Simulation summary

DFT (r2SCAN) predicts that carbon on the arsenic site next to oxygen on the arsenic site in aluminium arsenide (charge 0, atom: O with 3 Al at 1.92 to 1.93 Å, part of the defect) has an O Bader charge q (ground state) of -1.73 e.
DFT (r2SCAN) gives Bi on Mg's site in MgZn3Se4 in P-43m (an ordered alloy) (remark: this charge state isn't settled) a minimum Bi–Se interatomic distance in charge state +2 of 2.74 Å and a distance of the Bi atom from the lattice site, charge +2 of 0.00 Å.